formula; space group; system; functional; remark; result
Ge; -; Al_Ge–S_Ge pair, lowest formation energy configuration for each q; HSE06; a charge isn't stable at this strain; change in formation energy at +2% biaxial strain in the (001) plane in the most favourable orientation (charge -1, Fermi level at the valence band top) -268 meV
orthorhombic YF3; No. 62; P_i; r²SCAN with HSE06 band edges; "a lower state may be missing; a charge may not be stable; an unsure finite-size correction; the carriers may be the host's own; the host's gap may be too narrow"; "transition level above valence band (-4/-5) 9.99 eV; transition level below conduction band (-4/-5) 0.26 eV"
lone Bi adatom on stepped Zn(0001) at the B step (triangular microfacet); -; -; RPBE; "the same calculation in r2SCAN+rVV10 missed its lab check on barriers; the adatom is metastable, as it's lower once it enters or rearranges the surface"; "hopping barrier on the upper terrace 0.055 eV; hopping barrier along the step's foot 0.336 eV; barrier for descending the step by a hop, from its upper edge 0.570 eV; Ehrlich-Schwoebel barrier by a hop (descent saddle less terrace saddle) -0.049 eV"
ZnGaInO4; No. 10; Hf_In–W_In pair, ordered cations, on the In site with 6 O neighbours (mean 2.19 Å) and the In site with 6 O neighbours (mean 2.19 Å), spin 1 μB at q = +3 and 2 μB at q = +2, metastable configuration at q = +2; r²SCAN; "the pair isn't bound at some charges; such values missed their lab check"; "relaxation energy (charge +3, from the geometry of charge +2) 0.86 eV; Huang Rhys factor (charge +3, from the geometry of charge +2) 36; effective phonon energy (charge +3, along the +3/+2 configuration coordinate) 19 meV; effective phonon energy (charge +2, along the +3/+2 configuration coordinate) 21 meV; emission width at 0 K (hole capture at charge +2) 0.38 eV"